Simulation summary

Within rev-vdW-DF2//r²SCAN+rVV10, the reaction H2(g) + Cl* → H* + HCl(g) (exchange with a surface group; the molecule's H atom bonds to the surface group's Cl atom, and the rest of the molecule stays on the surface) at a surface Ga atom on otherwise clean GaAs(111)A-2×2 (a neighbouring As bears H, 1.66 nm² cell) (remark: not checked against measurements) is found to have an activation barrier (largest rise from a minimum to a saddle) of 0.94 eV, a transition-state energy (relative to the separated reactants) of 0.88 eV, a reverse barrier (from an intermediate) of 0.49 eV and an overall barrier (largest rise from any state to a later one, desorption included) of 1.24 eV.